[HSE06 hybrid DFT] MnBi2Se2Te2, two-dimensional crystal: electron affinity (EA) = 4.43 eV
[optB88-vdW] Bi2Al2As3I3, sheet, on the lattice of Bi2Al2As3Br3 (remark: doubtful): electron affinity (EA) = 4.18 eV